First-principles data

bare a-Al2O3, reaction Al(acnac)3* + 3 H* (on O) → Al vacancy holding 3 H + Al(acnac)3(g) (acnac = 4-iminopent-2-en-2-olate) at a top Al atom (originally bonded to 3 O), surface area of 1.11 nm² per cell by r2SCAN+rVV10 (remark: not checked against measurements; a state may be metastable; crowded by its periodic images; one patch of a glass that a learned potential made) -> E_des of the etch product 2.69 eV
HfF4(100), reaction Hf(hfac)3* + F* → Hf vacancy + HfF(hfac)3(g) at a top Hf atom (originally bonded to 6 F), surface area of 1.52 nm² per cell by RPBE//r2SCAN+rVV10 (remark: not checked against measurements; a state may be metastable; crowded by its periodic images) -> E_des of the etch product -3.15 eV
AlF3 in the amorphous phase, reaction Al(acac)2* + F* → Al vacancy + AlF(acac)2(g) at a top Al atom (originally bonded to 5 F), surface area of 1.39 nm² per cell by RPBE//r2SCAN+rVV10 (remark: not checked against measurements; crowded by its periodic images; one site of one small amorphous model) -> E_des of the etch product 1.21 eV
fluorinated monoclinic HfO2(-111), with 18.3 F per nm², reaction Hf(NMe2)2* + 2 F* → Hf vacancy + HfF2(NMe2)2(g) at a top Hf atom (originally bonded to already come out onto the surface, 6.3 Å from its site, and has 6 F), in a rebuilt form of the surface, 1.31 nm² cell by HSE06-D3(BJ)//r2SCAN+rVV10 (remark: not checked against measurements; the surface has many rebuilt forms, and lower ones may exist; the surface is metastable, as it has a lower form) -> E_des of the etch product 2.83 eV
beta-ZrF4 (-111), reaction ZrCl2* + 2 F* → Zr vacancy + ZrF2Cl2(g) at a top Zr atom (originally bonded to 6 F), surface area of 1.80 nm² per cell by rev-vdW-DF2//r2SCAN+rVV10 (remark: not checked against measurements) -> E_des of the etch product 1.67 eV
clean w-ZnO(10-10), reaction ZnCl2(THF)2* + 2 H* (on O) → Zn vacancy holding 2 H + ZnCl2(THF)2(g) at a top Zn atom (originally bonded to 3 O), surface area of 1.34 nm² per cell by ωB97M-V//r2SCAN+rVV10 (remark: not checked against measurements; a state may be metastable) -> E_des of the etch product 3.20 eV
GaF3(01-12) carrying one additional GaF3 formula unit, reaction Ga(CH3)3* → Ga(CH3)3(g) at the added Ga atom (originally bonded to 6 F), surface area of 2.01 nm² per cell by rev-vdW-DF2//r2SCAN+rVV10 (remark: not checked against measurements; a state may be metastable) -> E_des of the etch product 1.86 eV
bare a-HfO2, reaction Hf(OCH3)4* + 4 H* (on O) → Hf vacancy holding 4 H + Hf(OCH3)4(g) at a top Hf atom (originally bonded to 5 O), surface area of 1.19 nm² per cell by rev-vdW-DF2//r2SCAN+rVV10 (remark: not checked against measurements; a state may be metastable; one patch of a glass that a learned potential made) -> E_des of the etch product 2.83 eV
HfF4(100) carrying one additional HfF4 formula unit, reaction HfH* + 3 F* → HfHF3(g) at the added Hf atom (originally bonded to 6 F), surface area of 1.52 nm² per cell by r2SCAN+rVV10 (remark: not checked against measurements) -> E_des of the etch product 2.27 eV
NiCl2(10-14), reaction Ni(CF3COO)2* → Ni vacancy + Ni(CF3COO)2(g) at a top Ni atom (originally bonded to 5 Cl), 1.44 nm² cell by ωB97M-V//r2SCAN+rVV10 (remark: not checked against measurements; another spin state is close in energy) -> E_des of the etch product 3.37 eV